Calculated properties

According to DFT-r2SCAN, an interstitial N atom in cubic Ti<sub>3</sub>Cu<sub>2</sub>Ga intermetallic [Fd-3m] has a difference in total cell magnetic moment (with minus without one interstitial N atom) of -0.76 Bohr magnetons.